Computed values

With DFT (r2SCAN), we obtain for PtSnO$_{4}$ in No. 10 an elastic shear modulus of 92 GPa and a Young's modulus E of 241 GPa. With DFT (r2SCAN), we obtain for CoIr$_{2}$Sn$_{3}$ in No. 38 a cell volume per atom of 19 Å3/atom. With strained cells' levels (r2SCAN, without spin-orbit coupling), we obtain for LaOS in No. 64 an electron deformation potential of 2.5 eV. Calculations on NiB$_{4}$O$_{7}$ in No. 40 with r2SCAN+U (remark: without scattering by spins) yield a BTE-calculated LTC along the a axis at room temperature using r2SCAN+U of 17.44 W m-1 K-1, a b-axis κ$_{L}$ at room temperature from the phonon BTE with r2SCAN+U of 21.54 W m-1 K-1, a c-axis lattice thermal conductivity at room temperature from the Boltzmann transport equation with r2SCAN+U of 24.31 W m-1 K-1, a largest principal value of the r2SCAN+U BTE lattice thermal conductivity tensor at room temperature of 24.31 W m-1 K-1 and an average lattice thermal conductivity of the isotopically pure crystal at room temperature (BTE, r2SCAN+U) of 21.58 W m-1 K-1. With DFT (r2SCAN), we obtain for Be7SiN6 in P-4m2 a net spin moment of 0.0 μB/atom. Calculations on Ba$_{5}$Pd$_{4}$S in No. 131 with DFT (PBEsol) yield a density of 6.34 g/cm³, a ΔE vs. competing phases of 45 meV per atom and a total DOS at the Fermi energy of 0.21 per eV per atom. With G0W0 with spin-orbit coupling, we obtain for 2H-tin disulfide in No. 164 a calculated VBM–CBM gap of 2.3 eV. Experiment gives it a band gap of 2.2 eV (298 K, direct). Calculations on CaOs$_{4}$B$_{4}$ in No. 86 with DFT (r2SCAN) (remark: the magnetic order is undecided) yield a net spin moment of 0.1 μB/atom. With DFT (r2SCAN), we obtain for TaNb$_{2}$Mo$_{3}$ in No. 164 a net spin moment of 0.0 μB/atom. Calculations on CoNi$_{4}$Zn$_{2}$Si$_{8}$ in No. 139 with DFT (PBEsol) yield an elastic shear modulus of 59 GPa and a Young's modulus E of 157 GPa. With r2SCAN+rVV10, we obtain for columbite titanium dioxide a formation energy of -3.4 eV/atom. In experiments on TiO2 (phase not stated), the formation enthalpy is -944.7 kJ/mol, or -3.264 eV/atom (298 K). With rev-vdW-DF2, we obtain for ZrMo$_{6}$O$_{20}$ in No. 5 a cell volume per atom of 14 Å3/atom.